First-principles data

Formula	Space group	Case	Method	Result
Ag2 Ba1 Zn1	R-3m	-	r2SCAN	mass density 6.59 g/cm3; E_hull (compound itself excluded from the hull) 45 meV per atom; energy of cohesion 2.53 eV per atom; density of states at the Fermi energy 0.49 per eV per atom
Na1 O7 Ta3	I-4m2	-	r²SCAN+rVV10	mass density 8.58 g/cm3; E_hull (compound itself excluded from the hull) 120 meV per atom; energy of cohesion 7.04 eV per atom; density of states at the Fermi energy 0.11 per eV per atom
Hg3PCl3	P-3m1	-	HSE06	computed E_g (direct) 2.60 eV
LaRhGeSi	Cmcm	-	anisotropic Eliashberg theory in PBEsol	T_c obtained by solving the anisotropic Eliashberg equations 2.7 K
mercuric iodate	P-3	-	r²SCAN+rVV10	ΔE_f -0.3 eV per atom
Bi3 Cs1 Pd3	P63/m	-	r²SCAN+rVV10	ΔE_f -0.3 eV per atom
Ca2 Ga2 Sb1	R-3m	-	r2SCAN	RMS Fermi velocity v_F,rms 5.90 10⁵ m/s; intermediate plasma frequency ω_p normalized to the smallest ω_p 1.0
Li2 Pb1 S2	P-3m1	-	DD-r²SCANH with spin-orbit coupling	computed band gap 2.6 eV
As1 Mg1 Sb1 Sr1	Imm2	-	r²SCAN+rVV10	volume per atom 27 Å3/atom
ordered Na0.5Li1.5ZnI4	R-3m	-	G0W0 with spin-orbit coupling	computed band gap 4.0 eV
NaBaInAs2	C2/m	-	HSE06	computed E_g (direct) 1.62 eV; mass density 4.68 g/cm3
LiBO2	I-42d	window: 770 1250	PBEsol	frequency of the most intense IR-active phonon from 770 to 1250 cm⁻¹ 863 cm⁻¹; band strength A of the most intense infrared absorption within 770–1250 cm⁻¹ 983 km/mol per formula unit; total IR intensity per unit volume between 770 and 1250 cm⁻¹ 83.08 km/mol per Å³; strongest IR line intensity at 770–1250 cm⁻¹ normalized to the sum over the entire spectrum 30 %; ω_max(Γ) without LO-TO splitting 958 cm⁻¹
N1 Ta1 W3	P4/nmm	-	r2SCAN	volume per atom 14 Å3/atom
B1 Ir1 Pt1	P-3m1	-	r²SCAN+rVV10	mass density 18.16 g/cm3; energy of cohesion 6.84 eV per atom; density of states at the Fermi energy 0.35 per eV per atom
F2 K2 O5 P2	C2/c	-	r²SCAN+rVV10	net magnetization 0.0 Bohr magnetons per atom
As1 Bi1 O3	P41	-	r2SCAN	ΔE_f -1.3 eV per atom
Al1 Pd2	Pnma	-	r2SCAN	net magnetization 0.0 Bohr magnetons per atom
YCu2Si2	I4/mmm	-	r2SCAN	solar absorption efficiency of a flat surface 46 %; light transmittance τ_v of a layer of thickness 200 nm under daylight illumination 0.0 %; plasma frequency anisotropy ω_p,mid/ω_p,max along the principal axes 1
Ge1 La1 Pd1	I41md	-	r2SCAN	mass density 7.60 g/cm3; E_hull (compound itself excluded from the hull) 7 meV per atom; energy of cohesion 4.98 eV per atom; density of states at the Fermi energy 0.55 per eV per atom
Ba1 Sn3	P63/mmc	compare: mixture	LDA against the same mixture	ΔE_LDA vs. competing-phase mixture -46 meV per atom
Ca2 Cu2 I1	R-3m	-	r2SCAN	volume per atom 26 Å3/atom
Sn4As3	R-3m	-	r²SCAN+rVV10	energy width of the hyperbolic regime 0.00 eV; C* 2; CIELAB L* 90; color coordinate a* -1; CIELAB b* -1; lowest of the three principal plasma energies 3.87 eV
Ga4 P4 S1 Zn1	Imm2	-	r2SCAN	high-frequency dielectric constant 8.53; lowest optical phonon frequency at Γ 81 cm⁻¹; top of the phonon spectrum at Γ with the LO–TO correction applied 401 cm⁻¹
B3 Br2 Li2 N3	P321	-	r²SCAN+rVV10	ΔE_f -1.5 eV per atom
I10 Pt1 Y6	P-1	-	r²SCAN+rVV10 with independent particles and HSE06's gap	high-frequency dielectric constant ε_∞ in the independent-particle approximation 7.04; theoretical maximum solar cell efficiency for a film 500 nm thick 28.0 %
MgIr4Al3	P4/mmm	no spin	r2SCAN	volume per atom 14 Å3/atom
O3 Rb2 Sn2	R-3m	-	HSE06	ΔE_f -1.4 eV per atom
B2 O6 Sn3	R-3c	-	DD-r²SCANH with spin-orbit coupling	minimum direct energy gap less the fundamental gap with the dielectric-dependent hybrid DD-r²SCANH 0.14 eV
CaY2Te2Br4	C2/m	-	r²SCAN+rVV10	electron density-of-states effective mass 1.96 m₀; effective electron mass m_n* in the direction of lowest mass 0.61 m₀; maximum directional electron effective mass 1.23 m₀; CB to CB+1 separation ΔE at the CBM k-point 0.49 eV; hole density-of-states effective mass 1.88 m₀; minimum eigenvalue of the hole effective-mass tensor 0.28 m₀
NaCl-type MoH	-	-	r2SCAN	net magnetization 0.0 Bohr magnetons per atom
I1 La1 O4	Cc	-	r²SCAN+rVV10	ε(0) 19
Sr3MgGe2O8	P21/c	-	r2SCAN	ΔE_f -2.7 eV per atom